First-principles data

With harmonic transition-state theory on RPBE//rev-vdW-DF2, we obtain for the elementary step SiH$_3$OC(CH$_3$)(CHC(CH$_3$)(O))* → SiH$_2$OC(CH$_3$)(CHC(CH$_3$)(O))* + H* over the Mo(110) slab (remark: a lower, chelated state may have been missed; it probably has a faster way to split) a log10 of the forward rate constant in s⁻¹ at 200 °C of 13.0, a log10 of the forward rate constant in s⁻¹ at 300 °C of 13.1 and a log10 of the forward rate constant in s⁻¹ at 400 °C of 13.1.

With harmonic transition-state theory on r2SCAN+rVV10//rev-vdW-DF2, we obtain for the reaction Al(CH3)3* + RuF5* → Al(CH3)3F* + RuF4* on Al-terminated RuAl(100) (remark: the same calculation in rev-vdW-DF2 missed its lab check on barriers; a lower minimum lies just before the saddle; DFT didn't follow the whole path) a log₁₀(k$_1$/s⁻¹), forward step, per site with θ = 1 for each adsorbed reactant, T = 200 °C of 11.4, a log₁₀(k$_1$/s⁻¹), forward step, per site with θ = 1 for each adsorbed reactant, T = 300 °C of 11.8 and a log₁₀(k$_1$/s⁻¹), forward step, per site with θ = 1 for each adsorbed reactant, T = 400 °C of 12.2.

With harmonic transition-state theory on optB88-vdW//rev-vdW-DF2, we obtain for the reaction Ru(tmm)* + O* → Ru* + CH2C(CH2)CH2O* on Ru(10-15) (tmm: trimethylenemethane) (remark: the same calculation in rev-vdW-DF2 missed its lab check on barriers; only an estimate, as no saddle converged) a log₁₀(k$_1$/s⁻¹), forward step, per site with θ = 1 for each adsorbed reactant, T = 200 °C of -11.1, a log₁₀(k$_1$/s⁻¹), forward step, per site with θ = 1 for each adsorbed reactant, T = 300 °C of -7.0, a log₁₀(k$_1$/s⁻¹), forward step, per site with θ = 1 for each adsorbed reactant, T = 400 °C of -4.1 and a lg(k$_{rev}$/s⁻¹) at 300 °C, site-normalised, unit coverages of 4.0.

With harmonic transition-state theory on RPBE//rev-vdW-DF2, we obtain for the reaction Ni(CO)4* → Ni(CO)3* + CO* on Al/Ni-terminated NiAl(110) precovered with 2.1 C2H5 per nm² (0.94 nm² cell) (remark: an adsorbed state may be short-lived; no saddle was found on the path; may be too fast, as any rise to the separated fragments isn't counted) a log10 of the forward rate constant in s⁻¹ at 200 °C of 13.0, a log10 of the forward rate constant in s⁻¹ at 300 °C of 13.1 and a log10 of the forward rate constant in s⁻¹ at 400 °C of 13.1.

With harmonic transition-state theory on optB88-vdW//rev-vdW-DF2, we obtain for the reaction W(C2H4)Cl4* → WCl4* + C2H4* on W(110) (remark: the same calculation in rev-vdW-DF2 missed its lab check on barriers) a log10 of the forward rate constant in s⁻¹ at 200 °C of 6.7, a log10 of the forward rate constant in s⁻¹ at 300 °C of 7.8, a log10 of the forward rate constant in s⁻¹ at 400 °C of 8.6 and a lg(k$_{rev}$/s⁻¹) at 300 °C, site-normalised, unit coverages of 3.9.

Calculations on Ir(CH$_2$CHCH$_2$)$_3$* dissociation to Ir(CH$_2$CHCH$_2$)$_2$(CH$_2$CHCH)* and H* on the Al/Ir-terminated IrAl(110) surface at a preadsorbed CH$_2$CHCH$_2$ coverage of 2.8 nm⁻² (1.79 nm² cell) with harmonic transition-state theory on rev-vdW-DF2 (remark: this method missed its lab check on clean surfaces' barriers; may be too fast, as any rise to the separated fragments isn't counted) yield a log10 of the forward rate constant in s⁻¹ at 200 °C of 8.5, a log10 of the forward rate constant in s⁻¹ at 300 °C of 9.1, a log10 of the forward rate constant in s⁻¹ at 400 °C of 9.6 and a log10 of the reactive sticking probability at 300 °C, assuming no blocking by the layer of -3.0.

With harmonic transition-state theory on r2SCAN+rVV10//rev-vdW-DF2, we obtain for CH$_3$C(C)CH$_2$(a) → CH$_3$C(C)CH(a) + H(a) on the Al-terminated (110) face of Al$_3$Ti (remark: the same calculation in rev-vdW-DF2 missed its lab check on barriers) a log10 of the forward rate constant in s⁻¹ at 200 °C of 1.9, a log10 of the forward rate constant in s⁻¹ at 300 °C of 4.0, a log10 of the forward rate constant in s⁻¹ at 400 °C of 5.5 and a lg(k$_{rev}$/s⁻¹) at 300 °C, site-normalised, unit coverages of 3.0.

Calculations on the elementary reaction Si$_2$H$_6$* → SiH$_3$SiH$_2$* + H* on the Si-terminated (111) surface of C54-phase TiSi$_2$ at a preadsorbed Br coverage of 8.8 nm⁻² (1.36 nm² cell) with harmonic transition-state theory on optB88-vdW//rev-vdW-DF2 (remark: the same calculation in rev-vdW-DF2 missed its lab check on clean surfaces' barriers; the surface itself rearranges; the layer has a lower arrangement that the search missed; the search may have missed a lower arrangement of the layer; may include a further rebuilding of the surface; the layer is metastable) yield a log10 of the forward rate constant in s⁻¹ at 200 °C of -5.1, a log10 of the forward rate constant in s⁻¹ at 300 °C of -2.2 and a log10 of the forward rate constant in s⁻¹ at 400 °C of -0.2.

Calculations on SiClN(CH$_3$)$_2$* dissociation to SiN(CH$_3$)$_2$* + Cl* on Si-terminated RhSi(011), a MnP-type structure indexed with b < a < c with harmonic transition-state theory on optB88-vdW//rev-vdW-DF2 (remark: the same calculation in rev-vdW-DF2 missed its lab check on barriers; no saddle, as the path falls straight to the products) yield a log10 of the forward rate constant in s⁻¹ at 200 °C of 9.5, a log10 of the forward rate constant in s⁻¹ at 300 °C of 10.3, a log10 of the forward rate constant in s⁻¹ at 400 °C of 10.8 and a lg(k$_{rev}$/s⁻¹) at 300 °C, site-normalised, unit coverages of 12.1.

With harmonic transition-state theory on r2SCAN+rVV10//rev-vdW-DF2, we obtain for the elementary step SiH$_3$OC(CH$_3$)(CHC(CH$_3$)(O))* → SiH$_2$OC(CH$_3$)(CHC(CH$_3$)(O))* + H* over the Ir(111) slab (remark: the same calculation in rev-vdW-DF2 missed its lab check on barriers; a lower, chelated state may have been missed; the barrier may be far too high, as the path may not begin at the reactant's lowest pose; it probably has a faster way to split; no saddle was found on the path; further bonds break past the saddle) a log10 of the forward rate constant in s⁻¹ at 200 °C of 4.8, a log10 of the forward rate constant in s⁻¹ at 300 °C of 6.6 and a log10 of the forward rate constant in s⁻¹ at 400 °C of 7.8.

With harmonic transition-state theory on optB88-vdW//rev-vdW-DF2, we obtain for the decomposition of MoNCl$_2$* to MoCl$_2$* + N* on the Mo/N-terminated (001) surface of β-Mo$_2$N (remark: the same calculation in rev-vdW-DF2 missed its lab check on barriers; the saddle has no imaginary mode on a rigid slab; an earlier saddle may be higher) a log10 of the forward rate constant in s⁻¹ at 200 °C of 0.6, a log10 of the forward rate constant in s⁻¹ at 300 °C of 2.8, a log10 of the forward rate constant in s⁻¹ at 400 °C of 4.4 and a lg(k$_{rev}$/s⁻¹) at 300 °C, site-normalised, unit coverages of 1.6.

Calculations on the surface reaction SiClOCH(CH$_2$N(CH$_3$)$_2$)(CH$_3$)(ads) → dmap(ads) + SiCl(ads) on NiSi$_2$(111) (Si termination) (dmap: 1-dimethylamino-2-propoxide) with harmonic transition-state theory on optB88-vdW//rev-vdW-DF2 (remark: the same calculation in rev-vdW-DF2 missed its lab check on barriers) yield a log10 of the forward rate constant in s⁻¹ at 200 °C of 11.1, a log10 of the forward rate constant in s⁻¹ at 300 °C of 11.4, a log10 of the forward rate constant in s⁻¹ at 400 °C of 11.6 and a lg(k$_{rev}$/s⁻¹) at 300 °C, site-normalised, unit coverages of 8.6.

With harmonic transition-state theory on rev-vdW-DF2, we obtain for the reaction Al(N(CH3)2)2* + TiCl4* → Al(N(CH3)2)2Cl* + TiCl3* on Al-terminated γ-TiAl(110) (remark: this method missed its lab check on barriers; the program warned about an electronic state; close to its periodic image, so may depend on the cell's size; a lower minimum lies just before the saddle) a log₁₀(k$_1$/s⁻¹), forward step, per site with θ = 1 for each adsorbed reactant, T = 200 °C of 8.3, a log₁₀(k$_1$/s⁻¹), forward step, per site with θ = 1 for each adsorbed reactant, T = 300 °C of 9.2 and a log₁₀(k$_1$/s⁻¹), forward step, per site with θ = 1 for each adsorbed reactant, T = 400 °C of 9.8.

With harmonic transition-state theory on rev-vdW-DF2, we obtain for the reaction AlH2Cl* → AlH2* + Cl* on Al-terminated θ-CuAl2(001) (remark: this method missed its lab check on barriers) a log10 of the forward rate constant in s⁻¹ at 200 °C of 10.2, a log10 of the forward rate constant in s⁻¹ at 300 °C of 10.7, a log10 of the forward rate constant in s⁻¹ at 400 °C of 11.0, a lg(k$_{rev}$/s⁻¹) at 300 °C, site-normalised, unit coverages of 10.4 and a log10 of the reactive sticking probability at 300 °C of 0.0.

With harmonic transition-state theory on r2SCAN+rVV10//rev-vdW-DF2, we obtain for CH$_3$CH* → CH$_2$CH* + H* on Cu(111) (remark: the same calculation in rev-vdW-DF2 missed its lab check on barriers) a log10 of the forward rate constant in s⁻¹ at 200 °C of 6.0, a log10 of the forward rate constant in s⁻¹ at 300 °C of 7.1, a log10 of the forward rate constant in s⁻¹ at 400 °C of 7.9 and a lg(k$_{rev}$/s⁻¹) at 300 °C, site-normalised, unit coverages of 6.4.

Calculations on Al(CH$_3$)$_2$ClF(ads) → Al(CH$_3$)ClF(ads) + CH$_3$(ads) on mixed-terminated (Al/Rh) RhAl(110) with harmonic transition-state theory on optB88-vdW//rev-vdW-DF2 (remark: the same calculation in rev-vdW-DF2 missed its lab check on barriers; an earlier saddle may be higher) yield a log10 of the forward rate constant in s⁻¹ at 200 °C of 7.8, a log10 of the forward rate constant in s⁻¹ at 300 °C of 8.4, a log10 of the forward rate constant in s⁻¹ at 400 °C of 8.9 and a lg(k$_{rev}$/s⁻¹) at 300 °C, site-normalised, unit coverages of 6.4.

Calculations on CCCHO* → CCCO* + H* on Rh(211) with harmonic transition-state theory on r2SCAN+rVV10//rev-vdW-DF2 (remark: the same calculation in rev-vdW-DF2 missed its lab check on barriers; the slab's lower magnetic state isn't used) yield a log10 of the forward rate constant in s⁻¹ at 200 °C of 9.4, a log10 of the forward rate constant in s⁻¹ at 300 °C of 10.1, a log10 of the forward rate constant in s⁻¹ at 400 °C of 10.6 and a lg(k$_{rev}$/s⁻¹) at 300 °C, site-normalised, unit coverages of 4.8.

Calculations on the reaction SiH4* → SiH3* + H* on Si-terminated ZrSi2(021) (axes c < a < b) with harmonic transition-state theory on r2SCAN+rVV10//rev-vdW-DF2 (remark: the same calculation in rev-vdW-DF2 missed its lab check on barriers; DFT didn't follow the whole path) yield a log10 of the forward rate constant in s⁻¹ at 200 °C of 10.1, a log10 of the forward rate constant in s⁻¹ at 300 °C of 10.4, a log10 of the forward rate constant in s⁻¹ at 400 °C of 10.6, a lg(k$_{rev}$/s⁻¹) at 300 °C, site-normalised, unit coverages of -2.3 and a log10 of the reactive sticking probability at 300 °C of -1.7.

With harmonic transition-state theory on RPBE//rev-vdW-DF2, we obtain for the dissociation of adsorbed SiH$_2$N(CH$_3$)$_2$ into adsorbed SiHN(CH$_3$)$_2$ and H on the Ni/Si-terminated NiSi(111) surface (remark: the surface itself rearranges) a log10 of the forward rate constant in s⁻¹ at 200 °C of 5.3, a log10 of the forward rate constant in s⁻¹ at 300 °C of 6.6, a log10 of the forward rate constant in s⁻¹ at 400 °C of 7.5 and a lg(k$_{rev}$/s⁻¹) at 300 °C, site-normalised, unit coverages of 3.3.

With harmonic transition-state theory on rev-vdW-DF2, we obtain for the reaction Me-amd* → CH3CNCH3* + CH3N* on Ru/Si-terminated CsCl-type RuSi(110) (Me-amd: N,N'-dimethylacetamidinate) (remark: this method missed its lab check on barriers) a log10 of the forward rate constant in s⁻¹ at 200 °C of -0.7, a log10 of the forward rate constant in s⁻¹ at 300 °C of 1.6, a log10 of the forward rate constant in s⁻¹ at 400 °C of 3.2 and a lg(k$_{rev}$/s⁻¹) at 300 °C, site-normalised, unit coverages of -0.2.

Calculations on the SiF$_2$N(CH$_3$)$_2$* → N(CH$_3$)$_2$* + SiF$_2$* reaction on nickel-terminated δ-Ni$_2$Si(100) (axes b < a < c) with harmonic transition-state theory on rev-vdW-DF2 (remark: this method missed its lab check on barriers) yield a log10 of the forward rate constant in s⁻¹ at 200 °C of 0.9, a log10 of the forward rate constant in s⁻¹ at 300 °C of 3.1 and a log10 of the forward rate constant in s⁻¹ at 400 °C of 4.7.

With harmonic transition-state theory on rev-vdW-DF2, we obtain for cleavage of nitrogen from surface-bound CH$_3$C(CH$_2$)(CH$_3$)N, with CH$_3$C(CH$_2$)CH$_3$ and N both staying adsorbed, on tetragonal MoSi$_2$(112) terminated by silicon (remark: this method missed its lab check on barriers; the surface itself rearranges) a log10 of the forward rate constant in s⁻¹ at 200 °C of 5.9, a log10 of the forward rate constant in s⁻¹ at 300 °C of 7.4, a log10 of the forward rate constant in s⁻¹ at 400 °C of 8.4 and a lg(k$_{rev}$/s⁻¹) at 300 °C, site-normalised, unit coverages of 8.1.

With harmonic transition-state theory on rev-vdW-DF2, we obtain for CHCHCCHCHC* dissociation into CCHCHC* and C$_2$H$_2$* on Co(0001) (remark: this method missed its lab check on barriers) a log10 of the forward rate constant in s⁻¹ at 200 °C of 4.8, a log10 of the forward rate constant in s⁻¹ at 300 °C of 6.3, a log10 of the forward rate constant in s⁻¹ at 400 °C of 7.3 and a lg(k$_{rev}$/s⁻¹) at 300 °C, site-normalised, unit coverages of 3.5.

With harmonic transition-state theory on optB88-vdW//rev-vdW-DF2, we obtain for formation of cyclo[C(CH$_2$CH$_3$)CH$_2$CH$_2$CH$_2$CH]* and H* from cyclo[C(CH$_2$CH$_3$)CH$_2$CH$_2$CH$_2$CH$_2$]* on the Ni(111) facet (remark: the same calculation in rev-vdW-DF2 missed its lab check on barriers) a log10 of the forward rate constant in s⁻¹ at 200 °C of 9.9, a log10 of the forward rate constant in s⁻¹ at 300 °C of 10.4, a log10 of the forward rate constant in s⁻¹ at 400 °C of 10.8 and a lg(k$_{rev}$/s⁻¹) at 300 °C, site-normalised, unit coverages of 5.4.